{"formula": "Hf15SiO32", "sg": "P1", "xc": "DFT-r2SCAN", "net magnetization [μ_B/atom]": 0.00}